Simulation summary

crystal  functional  remark  standard deviation among sites of the filled Kohn-Sham level of hydrogen, charge state -1 [eV]
interstitial H in amorphous Ga-Sn oxide (Ga:Sn = 1:1)  r²SCAN  a learned potential made the glass; probably too shallow; leaves out levels buried in the valence band  0.22